First-principles data

We ran r²SCAN+U on TiV2O6 in C2/m (remark: has imaginary modes) and found that its maximum imaginary frequency in the phonon spectrum (given as negative) is -156 cm-1, its maximum phonon frequency is 1032 cm-1 and its maximum ωLO(Γ) is 1022 cm-1. We ran r²SCAN+U on BaLa2NiO5 in Immm, #71 (remark: has imaginary modes) and found that its maximum imaginary frequency in the phonon spectrum (given as negative) is -37 cm-1, its maximum phonon frequency is 674 cm-1 and its maximum ωLO(Γ) is 674 cm-1.